First-principles data

Crystal	Symmetry	Case	Method	Result
HfZr2Ge2	P4/mbm	-	r2SCAN	compression modulus 134 GPa
Ag16CdB15Se32	I-4	-	r2SCANh	formation energy -0.16 eV per atom
WGeAs	C2/m	-	r2SCAN+rVV10	net spin moment 0.00 μB/atom
PbSnTe2	R-3m	neutral Te-site vacancy	r2SCAN+rVV10	total magnetic moment change ΔM upon vacancy formation 0.00 μ_B
Zr3Si2	P4/mbm	-	r2SCAN+rVV10	volume 18.6 Å³ per atom
N2S4O2	P-1	substitutional F impurity at the O site	the study of a defect in HSE06 (with r2SCAN+rVV10's lattice and size correction)	acceptor transition level of the defect above the valence band maximum (HSE06) 2.58 eV; deepest defect level from the nearest band edge (HSE06) 1.00 eV; dopant donor level below the CBM (HSE06) 1.98 eV
Cs2TeO4	Pnma	(001) surface	r2SCAN+rVV10	ionisation energy 5.82 eV
NiGaO3	P-1	-	r2SCAN+U	compression modulus 210 GPa
Y2MgNi2	P4/mbm	(001) surface, no spin	r2SCAN	γ_surf 1.35 J m⁻²
Zn3In2S6	P3m1	-	an optimally tuned hybrid (PBE-based, with a spin-orbit correction)	computed Eg,dir − Eg,fund (OT hybrid functional) 0.00 eV
Ni6O7	P-1	-	r2SCAN	compression modulus 182 GPa
TlCdHfF7	Cmcm	-	PBE0	computed Eg 7.15 eV